Computed values

| formula | space group | system | functional | result |
|---|---|---|---|---|
| Zr6CO2 (10-10) | P-31m, No. 162 | d_slab = 9.7 Å | HSE06 hybrid DFT | workfunction 3.02 eV |
| ordered BTe0.25Se0.75S | P1, No. 1 | - | DD-r2SCANH | calculated Eg 3.19 eV |